According to transition-state theory on r2SCAN+rVV10, a single Ti adatom at a B step (with a triangular microfacet) of Cu(111) (remark: this method missed its lab check on barriers) has a rate per path of descending the step by a hop (25 °C) of 0.060 s⁻¹, a rate per path of descending the step by a hop (100 °C) of 30 s⁻¹, a rate per path of descending the step by a hop (250 °C) of 35000 s⁻¹ and a rate per path of descending the step by a hop (400 °C) of 1.8e+06 s⁻¹.
At the transition-state theory on PBEsol with r2SCAN+rVV10's prefactor level, isolated Au(ads) at step B (triangular microfacet) of Re(0001) (remark: the same calculation in r2SCAN+rVV10 missed its lab check on barriers) shows a rate per path of descending the step by a hop (25 °C) of 2.7e+09 s⁻¹, a rate per path of descending the step by a hop (100 °C) of 8.3e+09 s⁻¹ and a rate per path of descending the step by a hop (250 °C) of 2.9e+10 s⁻¹.
At the transition-state theory on PBEsol level, a single Nb adatom at a close-packed step of Rh(100) (remark: the same calculation in r2SCAN+rVV10 missed its lab check on barriers) shows a rate per path of descending the step by a hop (25 °C) of 2e-19 s⁻¹, a rate per path of descending the step by a hop (100 °C) of 3.4e-13 s⁻¹, a rate per path of descending the step by a hop (250 °C) of 4.4e-06 s⁻¹ and a rate per path of descending the step by a hop (400 °C) of 0.039 s⁻¹.
At the transition-state theory on RPBE with r2SCAN+rVV10's prefactor level, a single Rh adatom at a B step (with a triangular microfacet) of Al(111) (remark: the same calculation in r2SCAN+rVV10 missed its lab check on barriers; the adatom is metastable, as it's lower once it enters or rearranges the surface) shows a rate per path of descending the step by a hop (25 °C) of 36000 s⁻¹, a rate per path of descending the step by a hop (100 °C) of 1.4e+06 s⁻¹, a rate per path of descending the step by a hop (250 °C) of 9.1e+07 s⁻¹ and a rate per path of descending the step by a hop (400 °C) of 9.2e+08 s⁻¹.
At the transition-state theory on r2SCAN+rVV10 level, a single tin adatom at an A-type step, with its square microfacet, on Zn(0001) (remark: this method missed its lab check on barriers) shows a rate per path of descending the step by a hop (25 °C) of 250 s⁻¹, a rate per path of descending the step by a hop (100 °C) of 24000 s⁻¹, a rate per path of descending the step by a hop (250 °C) of 4.4e+06 s⁻¹ and a rate per path of descending the step by a hop (400 °C) of 8e+07 s⁻¹.
At the transition-state theory on RPBE with r2SCAN+rVV10's prefactor level, isolated Cu(ads) at step B (triangular microfacet) of Mg(0001) (remark: the same calculation in r2SCAN+rVV10 missed its lab check on barriers; the adatom is metastable, as it's lower once it enters or rearranges the surface) shows a rate per path of descending the step by a hop (25 °C) of 1.6e+08 s⁻¹, a rate per path of descending the step by a hop (100 °C) of 1.1e+09 s⁻¹, a rate per path of descending the step by a hop (250 °C) of 1e+10 s⁻¹ and a rate per path of descending the step by a hop (400 °C) of 3.5e+10 s⁻¹.